According to PBEsol, Ba₂V₃O₉ [P2₁, #4] (+0.75% strain applied along the [001] axis) (remark: without LO-TO splitting) has an ω_max(Γ) of 911 1/cm.
At the PBEsol level, CsRb₂ReO₄ [I-4, #82] (+1.6% (001) biaxial strain) (remark: without LO-TO splitting) shows an ω_max(Γ) of 841 1/cm.